Simulation summary

(100)-oriented tetragonal Cd4MgS4Te surface in I-4m2, #119, thickness t = 4.3 Å by PET-OMat-S+D3(BJ) (machine-learned potential) => surface energy 0.46 J/m2
(11-20)-oriented rhombohedral CdCaF4 surface in R-3m, #166, thickness t = 5.7 Å by PBE+D4 => surface energy 0.72 J/m2
(100)-oriented tetragonal Co3V surface in I4/mmm, #139, thickness t = 6.9 Å by rev-vdW-DF2 (remark: doubtful: it includes the strain energy of another functional's geometry) => surface energy 3.20 J/m2
RuIn3 in P42/mnm, (001) surface, 7.4 Å film by PBE => surface energy 1.23 J/m2
(110)-oriented chalcopyrite copper gallium selenide surface, thickness t = 9.8 Å by MACE-MPA-0 (machine-learned potential) => surface energy 0.37 J/m2
(11-20)-oriented trigonal AlB2P2As surface in P3m1, #156, thickness t = 3.5 Å by PBE => surface energy 0.63 J/m2
(11-20)-oriented rhombohedral Al3B2P2As3 surface in R3m, #160, thickness t = 5.6 Å by PBE => surface energy 0.70 J/m2
MoGeSi in I4mm, (110) surface, 9.3 Å film by optB88-vdW (remark: doubtful: it includes the strain energy of another functional's geometry) => surface energy 1.95 J/m2
TaMo2 in Cmcm, (001) surface, 4.5 Å film by PBEsol => surface energy 3.01 J/m2
(11-20)-oriented delafossite AlAuO2 surface in R-3m, #166, thickness t = 8.7 Å by PBEsol => surface energy 1.40 J/m2
CdMgSSe in R3m, (11-20) surface, 6.2 Å film by PBEsol => surface energy 0.48 J/m2
Li2AgAlN2 in Pmn21, (100) surface, 8.0 Å film by LDA (remark: doubtful: it includes the strain energy of another functional's geometry) => surface energy 1.13 J/m2
Mg4ZnO5 in C2/m, (100) surface, 12.9 Å film by revPBE+U (remark: doubtful: it includes the strain energy of another functional's geometry) => surface energy 2.92 J/m2
(010)-oriented orthorhombic MoWGeSi3 surface in Amm2, #38, thickness t = 4.6 Å by r2SCAN => surface energy 2.10 J/m2
Hf2TiC3 in Cmmm, (010) surface, 13.5 Å film by PET-MAD-S 1.6 (machine-learned potential) => surface energy 1.97 J/m2
galena (PbS) in Fm-3m, (001) surface, 14.8 Å film by WC (remark: doubtful: it includes the strain energy of another functional's geometry) => surface energy 0.33 J/m2
(10-10)-oriented 2H-gallium(III) phosphide surface, thickness t = 10.0 Å by PET-OMat-S (machine-learned potential) => surface energy 0.64 J/m2 [experiment: GaP (F-43m): surface energy 2.6 J/m² (single crystal, (100) face, indentation bend fracture)]
(110)-oriented rock-salt lithium chloride surface, thickness t = 19.7 Å by LAK (remark: doubtful: it includes the strain energy of another functional's geometry) => surface energy 0.43 J/m2
(110)-oriented beta-nickel monoaluminide surface, thickness t = 4.1 Å by SevenNet-l3i5 (machine-learned potential) => surface energy 1.45 J/m2
(11-20)-oriented trigonal GaInPSb surface in P3m1, #156, thickness t = 8.4 Å by SevenNet-0 (machine-learned potential) => surface energy 0.24 J/m2
(001)-oriented orthorhombic chromium monoboride surface, thickness t = 8.7 Å by PBEsol => surface energy 4.33 J/m2
(100)-oriented anti-Ruddlesden-Popper Ca4P2O surface, thickness t = 6.7 Å by PBEsol => surface energy 1.05 J/m2
KYC4 in C2/m, (010) surface, 3.9 Å film by PBE => surface energy 0.42 J/m2
(100)-oriented orthorhombic Ni2Ti2GeSi surface in Pmn21, #31, thickness t = 7.3 Å by PBE (remark: doubtful: it includes the strain energy of another functional's geometry) => surface energy 2.42 J/m2